We ran TASK on r²SCAN geometries on bulk InAs (F-43m) in which 1.56% of the indium sites are occupied by lead (impurity density 2.8×10²⁰ cm⁻³) (neutral dopants in a periodic supercell, lattice constants fixed at the undoped r2SCAN+rVV10 values, without SOC) (remark: not checked against measurements; dopant states pin the Fermi level, so the carrier count is an estimate) and found that its EF − EC (rigid-band approximation, undoped host at the same electron concentration) is 0.484 eV and its DOS(EF) of the pristine host under equivalent rigid-band electron doping is 1.4e+20 per eV per cm³.